PET-MAD-S 1.6 (machine-learned potential) run on YGaN2 (space group R-3m) finished: lowest ω_opt(Γ) (< 0 if imaginary) = 95.01 cm-1
PET-MAD-S 1.6 (machine-learned potential) run on InGaPAs (space group P3m1) finished: lowest ω_opt(Γ) (< 0 if imaginary) = 59.66 cm-1
PBE run on KNaVNbO6 (space group Pmmm), in the unit cell of KNaTaNbO6 finished: lowest ω_opt(Γ) (< 0 if imaginary) = -602.8 cm-1
PBE run on Sn2SSe (space group Pmm2), -1% uniaxial strain along [010] finished: lowest ω_opt(Γ) (< 0 if imaginary) = -31.68 cm-1
PBEsol run on sinoite (Si2N2O), (100) in-plane biaxial strain of +2% finished: lowest ω_opt(Γ) (< 0 if imaginary) = 151.7 cm-1, mean electronic dielectric constant ε∞ = 3.385, n_avg (long-wavelength limit, mean over directions) = 1.840; vs observed: unstrained Si2N2O (sinoite, Cmc21): refractive index 1.855 (at 589 nm, greatest principal value)
MACE-MPA-0 (machine-learned potential) run on Ag2CuSn (space group P3m1) finished: lowest ω_opt(Γ) (< 0 if imaginary) = 15.12 cm-1
PET-MAD-S 1.6 (machine-learned potential) run on MgGeCS (space group Pmm2) finished: lowest ω_opt(Γ) (< 0 if imaginary) = 146.0 cm-1
MACE-MPA-0 (machine-learned potential) run on ScAlO3 (space group P4/mbm) finished: lowest ω_opt(Γ) (< 0 if imaginary) = -187.5 cm-1
RPBE run on zinc-blende CuCl (space group F-43m), +2% uniaxial strain along [001] finished: lowest ω_opt(Γ) (< 0 if imaginary) = 98.21 cm-1
PBEsol run on LiNaO (space group P4/nmm), (001) in-plane biaxial strain of -2.4% finished: lowest ω_opt(Γ) (< 0 if imaginary) = 198.3 cm-1, mean electronic dielectric constant ε∞ = 2.963
PBE run on Pb6Se5Te (space group P3m1) finished: lowest ω_opt(Γ) (< 0 if imaginary) = 18.71 cm-1
LDA run on TiNiSi2 (space group P4/mmm), (001) in-plane biaxial strain of +3% finished: lowest ω_opt(Γ) (< 0 if imaginary) = 106.0 cm-1
LDA run on BiSb (space group R3m) finished: lowest ω_opt(Γ) (< 0 if imaginary) = 76.69 cm-1
PBE run on Nb2O5 (space group C2/m) finished: lowest ω_opt(Γ) (< 0 if imaginary) = 95.93 cm-1
PET-OMat-S (machine-learned potential) run on MnFeCo2Ni4 (space group Pmm2) finished: lowest ω_opt(Γ) (< 0 if imaginary) = 152.6 cm-1
PBE run on WMo2 (space group Fmmm) finished: lowest ω_opt(Γ) (< 0 if imaginary) = 127.3 cm-1